Ag2BiAlSe4 (Pmn2_1, no. 31) by r2SCAN+rVV10 → elastic stiffness C44 5.2 GPa, elastic stiffness C55 10.7 GPa, elastic stiffness C66 10.1 GPa
Mg7In5 (C2/m, no. 12) by r²SCAN → elastic stiffness C11 69.2 GPa, elastic stiffness C12 37.9 GPa, elastic stiffness C13 33.3 GPa, elastic stiffness C22 53.7 GPa, elastic stiffness C23 36.8 GPa, elastic stiffness C33 62.4 GPa